- rhombohedral sodium azide, +3% uniaxial strain parallel to [11-20]: r²SCAN (remark: doubtful: the cells may differ in a second way, such as a distortion that only some of them made, so their differences needn't come from the stated change) computed minimum direct band gap 5.011 eV